compound & symmetry & method & result \\
\hline
Ti₂C & #164 & DFT-r2SCAN & bare Drude plasma energy 3.51 eV; smallest eigenvalue of the unscreened plasma frequency tensor 2.69 eV; ħω of the lowest plasmon 16.49 eV; solar absorptance α_s (opaque) 52 %; fraction of daylight transmitted by a 10-nm-thick film 38 %; hyperbolic bandwidth 0.00 eV \\
Sc₄Pd₃Cu & #123 & DFT-r2SCAN & bare Drude plasma energy 5.38 eV; smallest eigenvalue of the unscreened plasma frequency tensor 3.68 eV; ħω of the lowest plasmon 11.70 eV; plasmonic quality factor −ε_1/ε_2 at 633 nm 0.91; solar absorptance α_s (opaque) 37 %; fraction of daylight transmitted by a 10-nm-thick film 58 % \\
CaAu₃Ge & #129 & DFT-r2SCAN & bare Drude plasma energy 4.95 eV; smallest eigenvalue of the unscreened plasma frequency tensor 4.83 eV; ħω of the lowest plasmon 11.08 eV; plasmonic quality factor −ε_1/ε_2 at 633 nm 0.77; solar absorptance α_s (opaque) 35 %; fraction of daylight transmitted by a 10-nm-thick film 33 % \\
ZrCoPdAl & #216 & DFT-r2SCAN & bare Drude plasma energy 3.57 eV; ħω of the lowest plasmon 15.12 eV; solar absorptance α_s (opaque) 51 %; fraction of daylight transmitted by a 10-nm-thick film 24 %; mean ε2 over 800–2500 nm (interband only, no Drude term) 23 \\
ScZrGe4 & Amm2 & DFT-r2SCAN & bare Drude plasma energy 4.24 eV; smallest eigenvalue of the unscreened plasma frequency tensor 2.74 eV; ħω of the lowest plasmon 17.39 eV; plasmonic quality factor −ε_1/ε_2 at 633 nm 0.03; solar absorptance α_s (opaque) 41 %; fraction of daylight transmitted by a 10-nm-thick film 21 % \\
Ni₂SbTe & #187 & DFT-r2SCAN & bare Drude plasma energy 5.42 eV; smallest eigenvalue of the unscreened plasma frequency tensor 5.15 eV; ħω of the lowest plasmon 18.51 eV; plasmonic quality factor −ε_1/ε_2 at 633 nm 0.51; solar absorptance α_s (opaque) 34 %; fraction of daylight transmitted by a 10-nm-thick film 33 % \\
Ta₆FeGa₂ & #189 & DFT-r2SCAN & bare Drude plasma energy 3.75 eV; smallest eigenvalue of the unscreened plasma frequency tensor 2.07 eV; ħω of the lowest plasmon 20.58 eV; solar absorptance α_s (opaque) 42 %; fraction of daylight transmitted by a 10-nm-thick film 20 %; hyperbolic bandwidth 0.00 eV \\
Ca2Rh5InGe2 & P4/mbm & DFT-r2SCAN & bare Drude plasma energy 3.53 eV; smallest eigenvalue of the unscreened plasma frequency tensor 2.39 eV; ħω of the lowest plasmon 12.50 eV; plasmonic quality factor −ε_1/ε_2 at 633 nm 0.23; solar absorptance α_s (opaque) 45 %; fraction of daylight transmitted by a 10-nm-thick film 30 % \\
Sc₂Mg₂PtAuZn₂ & #115 & DFT-r2SCAN & bare Drude plasma energy 5.41 eV; ħω of the lowest plasmon 12.81 eV; plasmonic quality factor −ε_1/ε_2 at 633 nm 0.82; solar absorptance α_s (opaque) 35 %; fraction of daylight transmitted by a 10-nm-thick film 47 %; hyperbolic bandwidth 0.00 eV \\
BaCu₂As₂ & #123 & DFT-r2SCAN & bare Drude plasma energy 4.53 eV; smallest eigenvalue of the unscreened plasma frequency tensor 4.11 eV; ħω of the lowest plasmon 12.71 eV; solar absorptance α_s (opaque) 52 %; fraction of daylight transmitted by a 10-nm-thick film 46 %; hyperbolic bandwidth 0.00 eV \\
TbNiGa₂ & #63 & DFT-r2SCAN & bare Drude plasma energy 4.00 eV; smallest eigenvalue of the unscreened plasma frequency tensor 3.15 eV; ħω of the lowest plasmon 14.43 eV; plasmonic quality factor −ε_1/ε_2 at 633 nm 0.30; solar absorptance α_s (opaque) 44 %; fraction of daylight transmitted by a 10-nm-thick film 27 % \\
LaGaSi & #194 & DFT-r2SCAN & bare Drude plasma energy 3.06 eV; smallest eigenvalue of the unscreened plasma frequency tensor 2.58 eV; ħω of the lowest plasmon 13.99 eV; plasmonic quality factor −ε_1/ε_2 at 633 nm 0.05; solar absorptance α_s (opaque) 44 %; fraction of daylight transmitted by a 10-nm-thick film 32 % \\